{"compound": "CoTi5C5", "space_group": "P4/nmm, #129", "method": "DFT (r2SCAN)", "E_f [eV/atom]": -0.86}
{"compound": "Pt3S2", "space_group": "R-3m", "method": "r2SCAN+rVV10", "E_f [eV/atom]": -0.28}
{"compound": "MgBe2AlP3", "space_group": "P63mc", "method": "DFT (r2SCAN)", "E_f [eV/atom]": -0.55}
{"compound": "Pd6RhCoY8Sb8", "space_group": "F-43m, #216", "method": "r2SCAN+rVV10", "E_f [eV/atom]": -1.15}
{"compound": "CuMoTe2S6", "space_group": "P1", "method": "r2SCAN+rVV10", "E_f [eV/atom]": -0.31}
{"compound": "CrRhS3", "space_group": "R-3", "method": "r2SCAN+rVV10", "E_f [eV/atom]": -0.82}
{"compound": "In2NiTe4", "space_group": "P-3m1, #164", "method": "DFT (r2SCAN)", "E_f [eV/atom]": -0.34}
{"compound": "Co5V7H10", "space_group": "P4/mmm, #123", "method": "DFT (r2SCAN)", "E_f [eV/atom]": -0.14}
{"compound": "NbMoO2", "space_group": "Pm", "method": "DFT (r2SCAN)", "E_f [eV/atom]": -1.84}
{"compound": "BiTi2O6", "space_group": "C2/m", "method": "r2SCAN+rVV10", "E_f [eV/atom]": -2.61}
{"compound": "Cu4Nb", "space_group": "C2/m, #12", "method": "DFT (r2SCAN)", "E_f [eV/atom]": 0.05}
{"compound": "KClF4", "space_group": "I4/mcm, #140", "method": "DFT (r2SCAN)", "E_f [eV/atom]": -1.55}
{"compound": "AlMn2Hf2C3", "space_group": "P6_3/mmc, #194", "method": "DFT (r2SCAN)", "E_f [eV/atom]": -0.53}
{"compound": "WNi2O5", "space_group": "P-1, #2", "method": "r2SCAN+U", "E_f [eV/atom]": -1.72}
{"compound": "Y2Pt3Si", "space_group": "R-3m", "method": "DFT (r2SCAN)", "E_f [eV/atom]": -1.19}
{"compound": "W4ScB", "space_group": "Pmmn, #59", "method": "DFT (r2SCAN)", "E_f [eV/atom]": -0.16}